Calculated properties

the reaction Si2H6* → 2 SiH3* on Si-terminated tetragonal WSi2(112) precovered with 14.5 Si per nm², 1.24 nm² cell by harmonic transition-state theory on RPBE//rev-vdW-DF2 (remark: the layer rearranges into a lower form than its reference; the search may have missed a lower arrangement of the layer) -> log10 of the reaction probability per collision from the gas (300 °C) -15.4
a-SiO2 surface at a coverage of 4.1 OH/nm², band of the O-H stretch of weakly hydrogen-bonded OH bonded to Hf and Si (one mode per cell) at the reacting site before the step (O)2HfCl2* + H2O → (O)2HfCl(OH)* + HCl (earlier: HfCl4 binds at O-H and loses Cl as HCl, then the grafted group loses Cl as HCl to another O-H), cell area 1.5 nm² by rev-vdW-DF2 (remark: not checked against measurements; one small patch, and a learned potential made the glass) -> infrared intensity (per cell, field normal to the surface) 30 km/mol
a-InZnO (In:Zn = 5:1), O atom (bonded to 1 In and 3 Zn; 3.70 Å from the defect) at interstitial H (charge -1; as a hydroxyl; nearest metals Zn at 2.5 Å, In at 2.6 Å, In at 2.6 Å, In at 2.7 Å and In at 3.1 Å) by DFT-r2SCAN (remark: not checked against measurements; a learned potential made the glass; it may ionize in a larger cell; metals trap two of the electrons, and in HSE06 such forms are almost never as stable as charge +1; includes a lasting rearrangement of the glass; without the cell's charged background, about 0.2 eV higher per unit of positive charge; with the core hole its sign may differ) -> initial-state O 1s binding-energy shift (relative to its element's mean in the defect-free film) -0.39 eV, initial-state O 1s binding-energy shift (relative to the same atom without the defect) -0.21 eV
4H-SiC, palladium-for-silicon substitution, 4H polytype, charge 0, spin 1, on the hexagonal site of Si, about Cs symmetry, nucleus: Si with 4 C at 1.85 to 1.90 Å, 3.11 Å from the atom with the most spin, mean of 2 alike by DFT-HSE06 (remark: the ground state is unsure; the isotropic part lacks core polarization) -> isotropic ²⁹Si hyperfine coupling a 8.38 MHz, axial ²⁹Si hyperfine coupling b (A∥ = a + 2b) -0.17 MHz